DFT results

crystal, case, method, remark, formation energy in charge state -1 [eV]
one F atom replacing one O atom in amorphous In-Ga-Zn oxide (In:Ga:Zn atomic ratio 2:1:2), "at an O site originally bonded to Ga at 1.82 Å, Ga at 1.85 Å, Zn at 1.98 Å, Fermi level at the conduction band minimum, against ½F2 and ½O2", r²SCAN, a learned potential made the glass; not checked against measurements; one site in one model; in a larger cell the conduction band may take its electrons; includes a lasting rearrangement of the glass, 1.28